DFT results

compound  functional  remark  D_0 [eV]
reaction SeOBr₂(g) → SeOBr(g) + Br(g)  B2GP-PLYP-D3(BJ)//ωB97X-D3(BJ)  not checked against measurements  1.70
the gas-phase dissociation CoCp(CO)(NH3) → CoCp(CO) + NH3  B2GP-PLYP-D3(BJ)//ωB97X-D3(BJ)  not checked against measurements; the double hybrid and the other functionals disagree; a ground state's spin is unsure; spin-contaminated  -0.16
gas-phase dissociation AlMe3(PH3) → AlMe2(PH3) + CH3  r²SCAN-D4//ωB97X-D3(BJ)  not checked against measurements  3.18
gas-phase dissociation HfCp2Br2 → HfCpBr2 + Cp  ωB97M-V//ωB97X-D3(BJ)  not checked against measurements  4.02